With r²SCAN, we obtain for Bi2PrZn3 (#164) (+2.4% equibiaxial strain in (0001)) a magnetization M of 0.42 μ_B/atom.